Simulation summary

## Pt3PdCo4 (space group P4mm)
GGA-PBEsol results
bulk modulus: 245 GPa

## MnPd5As (space group No. 123)
GGA-PBEsol results
remark: not the ground state
volume: 15.2 Å³/atom